Simulation summary

| Compound | System | Method | Remark | Isotropic part of the zinc-67 hyperfine coupling [MHz] | Axial hyperfine parameter b(⁶⁷Zn) (where A∥ = a + 2b) [MHz] |
|---|---|---|---|---|---|
| wurtzite ZnO | defect pair of the zinc vacancy and gallium incorporated on the zinc sublattice, charge 0, spin 1/2, about C1 symmetry, nucleus: Zn with 4 O at 1.92 to 2.01 Å, 2.01 Å from the atom with the most spin | PBEsol on HSE06 geometries | the isotropic part lacks core polarization | -13.0 | 2.74 |